| crystal | system | method | remark | z_top − z_O for the O that stays, relaxed, with z_top the host's highest atom [angstrom] | number of original slab bonds still broken between the remaining atoms after relaxation | post-relaxation number of new bonds between the remaining slab atoms |
|---|---|---|---|---|---|---|
| structurally rearranged model of a-Si3N4 with F and NH species | one impact of a neutral 5 eV O atom, incident along the surface normal, aim point 0.1 Å from the topmost Si, trajectory 0.69 Å from F (0.6 Å above the top) and 0.10 Å from Si (0.8 Å below the top), T = 0 K | r2SCAN molecular dynamics | not checked against measurements; one trajectory, not a mean; a learned potential made the glass | -0.1 | 1 | 0.00 |